Calculated properties

We ran optB88-vdW//rev-vdW-DF2 on the elementary step *SiOC(CH$_{3}$)(CHC(CH$_{3}$)(O)) → *acac + *Si over Mo(110) (acac: acetylacetonate) (remark: the same calculation in rev-vdW-DF2 missed its lab check; the saddle has no imaginary mode on a rigid slab; the top lies below the separated reactants or products) and found that its activation barrier from the adsorbed reactant is -0.14 eV. We ran RPBE//rev-vdW-DF2 on the reaction cyclo[CH(O)CH2CH2CHCHCH]* → cyclo[CH(O)CH2CHCHCHCH]* + H* on Rh(111) and found that its activation barrier from the adsorbed reactant is 0.67 eV. We ran optB88-vdW//rev-vdW-DF2 on the reaction Mo(N(CH3)2)2(NH)* → Mo(N(CH3)2)2* + NH* on Mo/N-terminated β-Mo2N(001) (remark: the same calculation in rev-vdW-DF2 missed its lab check) and found that its activation barrier from the adsorbed reactant is 1.09 eV. When the elementary step C$_{2}$H$_{6}$* → C$_{2}$H$_{5}$* + H* at the Al/Ir-terminated (110) surface of IrAl is calculated with optB88-vdW//rev-vdW-DF2 (remark: the same calculation in rev-vdW-DF2 missed its lab check), the activation barrier from the adsorbed reactant is 0.72 eV and the energy of the transition state relative to the gas-phase reactant is 0.44 eV.